CaTiO2 [R-3m], double counting: following, bands: r2scan, kelvin: 600; r2SCAN+DMFT at 600 K, paramagnetic; gap of the paramagnet by DMFT 0.0 eV; paramagnet's largest lasting local moment along one axis by DMFT 1.25 μB; largest instantaneous local moment along one axis by DMFT 1.79 μB
VSiO3 [C2/c], double counting: following, bands: r2scan, kelvin: 600; r2SCAN+DMFT at 600 K, paramagnetic; gap of the paramagnet by DMFT 3.7 eV; paramagnet's largest lasting local moment along one axis by DMFT 2.95 μB; largest instantaneous local moment along one axis by DMFT 3.01 μB
La5Ti3O12 [P2_1/c], double counting: following, bands: pbesol, kelvin: 600; PBEsol+DMFT at 600 K, paramagnetic; gap of the paramagnet by DMFT 0.7 eV; paramagnet's largest lasting local moment along one axis by DMFT 0.94 μB; largest instantaneous local moment along one axis by DMFT 1.32 μB
ilmenite-type MnVO3 [P-1], double counting: following, bands: pbesol, kelvin: 600; PBEsol+DMFT at 600 K, paramagnetic; gap of the paramagnet by DMFT 0.6 eV; paramagnet's largest lasting local moment along one axis by DMFT 4.79 μB; largest instantaneous local moment along one axis by DMFT 4.81 μB
Li2NiMn2AlO8 [C2/m], double counting: following, bands: pbesol, kelvin: 600; PBEsol+DMFT at 600 K, paramagnetic; gap of the paramagnet by DMFT 0.6 eV; paramagnet's largest lasting local moment along one axis by DMFT 2.97 μB; largest instantaneous local moment along one axis by DMFT 3.16 μB
BaCrS3 [P212121], double counting: following, bands: pbesol, kelvin: 600; PBEsol+DMFT at 600 K, paramagnetic; gap of the paramagnet by DMFT 0.3 eV; paramagnet's largest lasting local moment along one axis by DMFT 2.06 μB; largest instantaneous local moment along one axis by DMFT 2.55 μB
NiB2O4 [C2/c], double counting: following, bands: pbesol, kelvin: 600; PBEsol+DMFT at 600 K, paramagnetic; gap of the paramagnet by DMFT 6.5 eV; paramagnet's largest lasting local moment along one axis by DMFT 1.89 μB; largest instantaneous local moment along one axis by DMFT 1.92 μB
Ti2O3 [Immm], double counting: following, bands: r2scan, kelvin: 600; r2SCAN+DMFT at 600 K, paramagnetic; gap of the paramagnet by DMFT 0.0 eV; paramagnet's largest lasting local moment along one axis by DMFT 0.28 μB; largest instantaneous local moment along one axis by DMFT 1.31 μB; vs expt.: Ti2O3 (corundum, R-3c): band gap 0.1 eV (approximate, low-temperature insulating phase)
MoBO3 [R-3c], double counting: following, bands: r2scan, kelvin: 600; r2SCAN+DMFT at 600 K, paramagnetic; gap of the paramagnet by DMFT 2.3 eV; paramagnet's largest lasting local moment along one axis by DMFT 2.85 μB; largest instantaneous local moment along one axis by DMFT 3.00 μB
MgVO3 [Imma], double counting: following, bands: r2scan, kelvin: 600; r2SCAN+DMFT at 600 K, paramagnetic; gap of the paramagnet by DMFT 1.5 eV; paramagnet's largest lasting local moment along one axis by DMFT 1.01 μB; largest instantaneous local moment along one axis by DMFT 1.57 μB